First-principles data

DFT-PBE predicts that Li4MoFe3P4 in Amm2 (-3% biaxial strain in (100), no Poisson relaxation) has a mean distance to the nearest neighbour of 2.327 Å, a shortest distance from P to its first shell of neighbours of 2.207 Å and a longest distance from P to its first shell of neighbours of 2.780 Å.
DFT-PBEsol gives Zn5S4Se in R3m (under uniaxial strain of +1% in the [1-100] direction, other dimensions fixed) a mean distance to the nearest neighbour of 2.336 Å, a shortest distance from Zn to its first shell of neighbours of 2.321 Å and a longest distance from Zn to its first shell of neighbours of 2.443 Å.
rev-vdW-DF2 predicts that ZrTiPtSe6 in R3 (at the lattice parameters of ZrSnPtSe6) has a mean distance to the nearest neighbour of 2.596 Å and a mean distance from the Ti site to its 6 nearest neighbours of 2.600 Å.
DFT (LDA) predicts that a nanosheet of HfZrS4 (strained -2% along both in-plane axes) has a mean distance to the nearest neighbour of 2.506 Å, a height between the outermost atoms of 2.962 Å, a shortest distance from Hf to its first shell of neighbours of 2.500 Å and a longest distance from Hf to its first shell of neighbours of 2.505 Å.
DFT-PBE gives MnFeNi6 in P4/mmm (+1.5% biaxial strain in (001), no Poisson relaxation) a mean distance to the nearest neighbour of 2.522 Å, a shortest distance from Ni to its first shell of neighbours of 2.511 Å and a longest distance from Ni to its first shell of neighbours of 2.557 Å.
PBE+D3(BJ) gives NbPBr in P-6m2 (-1.5% biaxial strain in (0001), no Poisson relaxation) a mean distance to the nearest neighbour of 2.542 Å, a shortest distance from Nb to its first shell of neighbours of 2.434 Å and a longest distance from Nb to its first shell of neighbours of 2.675 Å.
DFT-PBEsol predicts that Ru6AgNi in P-6m2 (at the lattice parameters of Co6AgNi) has a mean distance to the nearest neighbour of 2.478 Å and a mean distance from the Ru site to its 12 nearest neighbours of 2.513 Å.
DFT (r2SCAN) predicts that HfSi3O8 in P2/m (at the lattice parameters of GeSi3O8) has a mean distance to the nearest neighbour of 1.756 Å and a mean distance from the Hf site to its 6 nearest neighbours of 1.981 Å.
DFT-PBE predicts that a nanosheet of WSeTe has a mean distance to the nearest neighbour of 2.611 Å, a height between the outermost atoms of 3.675 Å, a lattice constant a of 3.441 Å, a lattice constant b of 5.944 Å and a mean distance from the W site to its 6 nearest neighbours of 2.646 Å.
DFT-PBEsol predicts that NbTiSi4 in F222 (on the lattice of HfTiSi4) has a mean distance to the nearest neighbour of 2.577 Å and a mean distance from the Nb site to its 10 nearest neighbours of 2.736 Å.
DFT-PBE gives Sn2SSe in Pmm2 (on the lattice of Pb2SSe) a mean distance to the nearest neighbour of 2.850 Å and a mean distance from the Sn site to its 6 nearest neighbours of 3.076 Å.
DFT-PBEsol gives Ag2PdO2 in Immm ([010]–[001] shear strain: +1.5%) a mean distance to the nearest neighbour of 2.126 Å, a shortest distance from Ag to its first shell of neighbours of 2.248 Å and a longest distance from Ag to its first shell of neighbours of 2.252 Å.